First-principles data

Task: estimate the r2SCAN result for an In atom (bonded to 6 O; 3.91 Å from the defect) at an O vacancy (charge 0; the missing O was bonded to 1 In, 1 Ga and 1 Zn; nearest metals In at 1.7 Å, Zn at 2.0 Å, Ga at 2.1 Å, Zn at 2.8 Å and Ga at 3.1 Å) in amorphous InGaZnO4 (cooled at 3 K/ps) (remark: not checked against measurements; a learned potential made the glass; it may ionize in a larger cell; with the core hole its sign may differ).
Answer: In 1s binding energy shift in the initial-state approximation, relative to the In mean in the pristine film 0.05 eV and In 1s binding energy shift without final-state effects, relative to the same atom in the absence of the defect -0.03 eV